Simulation summary

[r2SCAN meta-GGA] Mg₈Pd₂Sn (C2/m, no. 12): C_abs/V of a small sphere in water (400–700 nm) = 12 μm²/μm³, C_abs/V of a small sphere in water (700–1350 nm) = 2.8 μm²/μm³
[r²SCAN+rVV10] Cs₂CaPuBr₆ (Fm3̄m, no. 225): net magnetic moment μ = 0.60 μB/atom
[r²SCAN+rVV10] SbP (C2/m, no. 12): nearest-neighbour P–P distance = 2.20 Å, Sb–P nearest-neighbor distance = 2.59 Å
[r2SCAN meta-GGA] ScWMn₄ (F4̄3m, no. 216): bulk modulus K = 93 GPa